DFT results

[LAK on r2SCAN geometries] amorphous Ga-Zn oxide (Ga:Zn = 1:2), Zn atom (bonded to 3 O at 1.85 to 1.92 Å), defect-free, quenched sample 5 (remark: such values missed their lab check; a learned potential made the glass): ⁶⁷Zn quadrupolar coupling constant C_Q = 57.7 MHz
[LAK on r2SCAN geometries] amorphous indium gallium zinc oxide with an atomic ratio of In:Ga:Zn = 2:1:3, Zn atom (bonded to 4 O; 3.90 Å from the defect) at an O vacancy holding one H (charge +1; as H on metal; the missing O was bonded to 2 In and 2 Zn; nearest metals Zn at 1.8 Å, In at 2.0 Å, In at 2.5 Å, Zn at 2.7 Å and In at 3.5 Å) (remark: such values missed their lab check; a learned potential made the glass): ⁶⁷Zn quadrupolar coupling constant C_Q = -19.4 MHz
[HSE06 on r2SCAN geometries] amorphous indium gallium zinc oxide with an atomic ratio of In:Ga:Zn = 4:2:3, Zn atom (with a share of the trapped electrons; neighbours O at 1.94 and 2.05 Å; H at 1.69 Å; nearest metal Ga at 2.46 Å; 1.45 Å from the defect) at an O vacancy with one H 2.2 Å away (charge -1; as H on metal; the missing O was bonded to 1 In, 1 Ga and 2 Zn; the metals nearest to the vacant site are Zn at 1.4 Å, Ga at 1.5 Å, Zn at 2.0 Å, In at 2.4 Å and Zn at 3.4 Å) (remark: such values missed their lab check; a learned potential made the glass; it may ionize in a larger cell; metals trap two of the electrons, and in HSE06 such forms are almost never as stable as charge +1): ⁶⁷Zn quadrupolar coupling constant C_Q = 12.1 MHz, electric field gradient asymmetry parameter = 0.56
[LAK on r2SCAN geometries] a-GaZnO (Ga:Zn = 1:1), Zn atom (bonded to 4 O at 1.93 to 2.14 Å), no defects, quench #7 (remark: such values missed their lab check; a learned potential made the glass): ⁶⁷Zn quadrupolar coupling constant C_Q = 28.6 MHz
[HSE06 on r2SCAN geometries] a-InZnO (In:Zn = 1:3), Zn atom (neighbours O at 1.95, 1.98, 1.99 and 2.07 Å; nearest metal Zn at 2.81 Å; 2.43 Å from the defect) at interstitial H (charge +1; as a hydroxyl; nearest metals Zn at 2.4 Å, Zn at 2.4 Å, Zn at 2.6 Å, In at 2.6 Å and In at 2.9 Å) (remark: such values missed their lab check; a learned potential made the glass; the sign means little, as η is near 1): ⁶⁷Zn quadrupolar coupling constant C_Q = 24.4 MHz, electric field gradient asymmetry parameter = 0.90
[HSE06 on r2SCAN geometries] amorphous Ga-Zn oxide (Ga:Zn = 1:5), Zn atom (bonded to 5 O; to 4 O without the defect; 3.62 Å from the defect) at an O vacancy with one H 2.8 Å away (charge -1; as H on metal; the missing O was bonded to 1 Ga and 2 Zn; the metals nearest to the vacant site are Zn at 1.5 Å, Ga at 1.6 Å, Zn at 1.9 Å, Zn at 3.2 Å and Zn at 3.5 Å) (remark: such values missed their lab check; a learned potential made the glass; metals trap two of the electrons, and in HSE06 such forms are almost never as stable as charge +1; the sign means little, as η is near 1): ⁶⁷Zn quadrupolar coupling constant C_Q = 19.6 MHz
[LAK on r2SCAN geometries] amorphous In-Ga-Zn oxide (In:Ga:Zn = 3:2:1), Zn atom (bonded to 5 O; 2.74 Å from the defect) at an O vacancy (charge +2; the missing O was bonded to 1 In, 1 Ga and 1 Zn; nearest metals In at 2.2 Å, Ga at 2.5 Å, Zn at 2.7 Å, Zn at 2.7 Å and In at 3.5 Å) (remark: such values missed their lab check; a learned potential made the glass): ⁶⁷Zn quadrupolar coupling constant C_Q = 26.2 MHz
[r2SCAN with semicore states] amorphous In-Ga-Zn oxide (In:Ga:Zn = 2:1:2), Zn atom (bonded to 4 O at 1.89 to 2.06 Å), defect-free, quenched sample 5 (remark: such values missed their lab check; a learned potential made the glass): ⁶⁷Zn quadrupolar coupling constant C_Q = -25.8 MHz
[DFT (r2SCAN)] low-density a-InGaZnO4 model with ρ = 5.53 g·cm⁻³, Zn atom (bonded to 4 O; 3.72 Å from the defect) at an O vacancy holding one H (charge -1; as H on metal; the missing O was bonded to 3 In and 1 Zn; nearest metals Zn at 2.1 Å, In at 2.3 Å, In at 2.5 Å, In at 2.5 Å and In at 2.8 Å) (remark: such values missed their lab check; a learned potential made the glass; it may ionize in a larger cell; metals trap two of the electrons, and in HSE06 such forms are almost never as stable as charge +1): ⁶⁷Zn quadrupolar coupling constant C_Q = -28.0 MHz, electric field gradient asymmetry parameter = 0.79
[DFT (r2SCAN)] amorphous In-Zn oxide (In:Zn = 1:2), Zn atom (bonded to 4 O; 3.85 Å from the defect) at an O vacancy holding two H (charge 0; as two H on metals; the missing O was bonded to 2 In and 2 Zn; nearest metals Zn at 1.9 Å, In at 2.4 Å, Zn at 2.6 Å, In at 2.8 Å and Zn at 3.0 Å) (remark: such values missed their lab check; a learned potential made the glass): ⁶⁷Zn quadrupolar coupling constant C_Q = 27.7 MHz, electric field gradient asymmetry parameter = 0.15
[LAK on r2SCAN geometries] a-GaZnO (Ga:Zn = 2:1), Zn atom (bonded to 4 O at 1.90 to 1.97 Å), no defects, quench #8 (remark: such values missed their lab check; a learned potential made the glass): ⁶⁷Zn quadrupolar coupling constant C_Q = 19.3 MHz
[LAK on r2SCAN geometries] amorphous indium gallium zinc oxide with an atomic ratio of In:Ga:Zn = 5:1:3, Zn atom (bonded to 4 O; 2.37 Å from the defect) at interstitial H (charge -1; as a hydroxyl; nearest metals Zn at 2.4 Å, Zn at 2.5 Å, In at 2.7 Å, In at 3.0 Å and Zn at 3.1 Å) (remark: such values missed their lab check; a learned potential made the glass; it may ionize in a larger cell; metals trap two of the electrons, and in HSE06 such forms are almost never as stable as charge +1; the sign means little, as η is near 1): ⁶⁷Zn quadrupolar coupling constant C_Q = -21.1 MHz
[LAK on r2SCAN geometries] amorphous indium gallium zinc oxide with an atomic ratio of In:Ga:Zn = 3:1:1, Zn atom (bonded to 4 O; 2.20 Å from the defect) at an O vacancy holding one H (charge -1; as H on metal; the missing O was bonded to 3 In and 1 Zn; nearest metals In at 2.0 Å, Zn at 2.2 Å, In at 2.3 Å, In at 2.3 Å and Ga at 3.0 Å) (remark: such values missed their lab check; a learned potential made the glass; it may ionize in a larger cell; metals trap two of the electrons, and in HSE06 such forms are almost never as stable as charge +1; includes a lasting rearrangement of the glass): ⁶⁷Zn quadrupolar coupling constant C_Q = -27.3 MHz
[LAK on r2SCAN geometries] a-InZnO (In:Zn = 1:5), Zn atom (with a share of the trapped electrons; neighbours O at 1.98, 2.00 and 2.18 Å; nearest metal Zn at 2.46 Å; 1.67 Å from the defect) at an O vacancy (charge 0; the missing O was bonded to 4 Zn; nearest metals Zn at 1.7 Å, Zn at 1.7 Å, Zn at 1.8 Å, Zn at 2.4 Å and Zn at 3.2 Å) (remark: such values missed their lab check; a learned potential made the glass): ⁶⁷Zn quadrupolar coupling constant C_Q = 20.0 MHz, electric field gradient asymmetry parameter = 0.46
[LAK on r2SCAN geometries] amorphous In-Ga-Zn oxide (In:Ga:Zn = 1:1:2), Zn atom (bonded to 4 O at 1.93 to 2.04 Å), defect-free, quenched sample 7 (remark: such values missed their lab check; a learned potential made the glass): ⁶⁷Zn quadrupolar coupling constant C_Q = -9.7 MHz
[r2SCAN with semicore states] amorphous indium gallium zinc oxide with an atomic ratio of In:Ga:Zn = 5:1:6, Zn atom (bonded to 5 O at 2.01 to 2.19 Å), no defects, quench #5 (remark: such values missed their lab check; a learned potential made the glass): ⁶⁷Zn quadrupolar coupling constant C_Q = 7.1 MHz
[LAK on r2SCAN geometries] a-GaZnO (Ga:Zn = 5:1), Zn atom (bonded to 3 O; 3.00 Å from the defect) at interstitial H (charge +1; as a hydroxyl; nearest metals Ga at 2.4 Å, Ga at 2.4 Å, Ga at 2.4 Å, Ga at 2.5 Å and Ga at 2.9 Å) (remark: such values missed their lab check; a learned potential made the glass): ⁶⁷Zn quadrupolar coupling constant C_Q = 45.9 MHz
[LAK on r2SCAN geometries] amorphous indium gallium zinc oxide with an atomic ratio of In:Ga:Zn = 1:2:1, Zn atom (with a share of the trapped electrons; neighbours O at 1.97, 2.05 and 2.08 Å; nearest metal Ga at 2.48 Å; 2.02 Å from the defect) at an O vacancy (charge 0; the missing O was bonded to 2 Ga and 2 Zn; nearest metals Ga at 1.3 Å, Zn at 1.8 Å, Zn at 2.0 Å, Ga at 2.4 Å and Ga at 3.2 Å) (remark: such values missed their lab check; a learned potential made the glass; includes a lasting rearrangement of the glass): ⁶⁷Zn quadrupolar coupling constant C_Q = -17.1 MHz, electric field gradient asymmetry parameter = 0.81
[DFT (r2SCAN)] amorphous In-Zn oxide (In:Zn = 2:1), Zn atom (bonded to 4 O; 2.68 Å from the defect) at an O vacancy (charge 0; the missing O was bonded to 3 In and 1 Zn; nearest metals In at 1.6 Å, In at 2.1 Å, In at 2.4 Å, Zn at 2.7 Å and In at 3.7 Å) (remark: such values missed their lab check; a learned potential made the glass; it may ionize in a larger cell): ⁶⁷Zn quadrupolar coupling constant C_Q = 35.4 MHz, electric field gradient asymmetry parameter = 0.59
[HSE06 on r2SCAN geometries] amorphous indium gallium zinc oxide with an atomic ratio of In:Ga:Zn = 10:1:1, Zn atom (bonded to 4 O; to 5 O without the defect; 2.61 Å from the defect) at an O vacancy (charge 0; the missing O was bonded to 2 In, 1 Ga and 1 Zn; nearest metals In at 1.4 Å, Ga at 1.7 Å, In at 2.5 Å, Zn at 2.6 Å and In at 3.5 Å) (remark: such values missed their lab check; a learned potential made the glass): ⁶⁷Zn quadrupolar coupling constant C_Q = -22.3 MHz
[HSE06 on r2SCAN geometries] a-InZnO (In:Zn = 5:1), Zn atom (bonded to 4 O; 3.37 Å from the defect) at interstitial H (charge -1; as a hydroxyl; nearest metals In at 2.6 Å, In at 3.0 Å, In at 3.0 Å, In at 3.3 Å and In at 3.3 Å) (remark: such values missed their lab check; a learned potential made the glass; the structure isn't a minimum in HSE06; it may ionize in a larger cell; metals trap two of the electrons, and in HSE06 such forms are almost never as stable as charge +1; includes a lasting rearrangement of the glass): ⁶⁷Zn quadrupolar coupling constant C_Q = -22.8 MHz
[LAK on r2SCAN geometries] amorphous In-Ga-Zn oxide (In:Ga:Zn = 1:3:6), Zn atom (bonded to 4 O at 1.96 to 2.07 Å) (the lower in coupling of 2 such), defect-free, quenched sample 8 (remark: such values missed their lab check; a learned potential made the glass): ⁶⁷Zn quadrupolar coupling constant C_Q = -15.4 MHz
[r2SCAN with semicore states] amorphous In-Zn oxide (In:Zn = 1:1), Zn atom (bonded to 4 O at 1.92 to 2.03 Å) (the 3rd highest in coupling of 3 such), defect-free, quenched sample 7 (remark: such values missed their lab check; a learned potential made the glass): ⁶⁷Zn quadrupolar coupling constant C_Q = -23.4 MHz